Calculated properties

When a 2D sheet of chromium diselenide is calculated with DFT (PBEsol) (remark: not the ground state; without LO-TO splitting), the highest phonon wavenumber at q = 0 (without LO–TO splitting) is 265 cm-1.
When AuNi7Ag2Ca2 (Pm) is calculated with hybrid DFT (HSE06), the average volume per atom is 14.7 Å³ per atom.
We ran HSE06@PBE on Mg2Zn2SiGeO8 (Cm) (at 12 GPa) and found that its theoretical minimum vertical band gap is 4.134 eV.
We ran DFT (PBEsol) on AuAgNa2Te2 (P-6m2) and found that its D(E) averaged from about 0.4 eV below to about 0.4 eV above EF is 0.039 states/eV per atom.
We ran MACE-MPA-0 (machine-learned potential) on RuPdMgGe2 (I-4m2) and found that its G_VRH is 9.35 GPa, its modulus of elasticity (Hill average) is 27.29 GPa, its elastic tensor component C11 is 136.4 GPa, its elastic tensor component C12 is 103.0 GPa, its elastic tensor component C13 is 99.31 GPa and its elastic tensor component C33 is 146.3 GPa.
We ran DFT (PBEsol) on ZnSc2Sb4 (P-4m2) (+1.6% isotropic strain within the (001) plane) (remark: doubtful) and found that its ΔE vs. the undeformed cell is 3.555 meV per atom.
When Pt2HfSSe5 (Cm) is calculated with PET-OMAD-S+D3(BJ) (machine-learned potential) (remark: doubtful: it relaxed to a cell whose proportions differ from the given one's by over 8%; without LO-TO splitting), the highest phonon wavenumber at q = 0 (without LO–TO splitting) is 321 cm-1.
When β-manganese pyrovanadate (C2/m) ((001) plane strained biaxially by -2.4%, remaining dimensions unchanged) is calculated with PET-OMat-S (machine-learned potential) (remark: without LO-TO splitting), the highest phonon wavenumber at q = 0 (without LO–TO splitting) is 866 cm-1.